According to r2SCAN, Cu2HgSnTe4 (space group I-42m) (-2.4% uniaxial strain along [001]) has an energy difference ΔE with respect to the unstrained lattice of 1.910 meV per atom and a uniaxial stress σ (positive in tension) of -0.801 GPa.
According to PET-OMat-S (machine-learned potential), Ga2PAs (space group Cm) (+3% biaxial strain in the (010) plane, other dimensions held) has an energy difference ΔE with respect to the unstrained lattice of 19.13 meV per atom and a mean in-plane normal stress in the tension-positive convention of 4.296 GPa.
According to LDA, kawazulite (Bi₂Te₂Se) (+1.5% uniaxial strain along [1-100], other dimensions held) has an energy difference ΔE with respect to the unstrained lattice of 1.813 meV per atom and a uniaxial stress σ (positive in tension) of 1.226 GPa.
According to PBEsol, ordered Sn₀.₅Si₀.₃₇₅Ge₀.₁₂₅ (space group P3m1, trigonal) (+0.75% biaxial strain in the (0001) plane) has an energy difference ΔE with respect to the unstrained lattice of 1.122 meV per atom and a mean in-plane normal stress in the tension-positive convention of 1.000 GPa.
At the EAM (force field) level, Mo₃Pt₃Co₂ (space group Pmm2, orthorhombic) (+1.5% shear strain between [001] and [100]) shows an energy difference ΔE with respect to the unstrained lattice of -0.288 meV per atom and a stress in shear of -0.499 GPa.
According to SevenNet-l3i5 (machine-learned potential), MnCoPtAl (space group F-43m, cubic) (+0.5% biaxial strain in the (110) plane) has an energy difference ΔE with respect to the unstrained lattice of 0.417 meV per atom and a mean in-plane normal stress in the tension-positive convention of 0.961 GPa.
At the PET-MAD-S 1.6 (machine-learned potential) level, PbSnSeTe (space group P4mm) (+3% uniaxial strain along [001], other dimensions held) shows an energy difference ΔE with respect to the unstrained lattice of 5.136 meV per atom and a uniaxial stress σ (positive in tension) of 1.543 GPa.
According to PBEsol, Ag₅FCl₄ (space group I4/mmm, tetragonal) (-1.2% biaxial strain in the (001) plane) has an energy difference ΔE with respect to the unstrained lattice of 1.325 meV per atom and a mean in-plane normal stress in the tension-positive convention of -0.774 GPa.